First-principles data

| Formula | Method | Refractive-index anisotropy at 589 nm | Refractive index n (λ = 589 nm) | Calculated energy of the absorption threshold above the fundamental gap [eV] |
|---|---|---|---|---|
| chalcopyrite zinc tin arsenide | an independent-particle absorption spectrum (r²SCAN+rVV10, shifted to HSE06's gap) | 0.028 | 4.35 | 0.06 |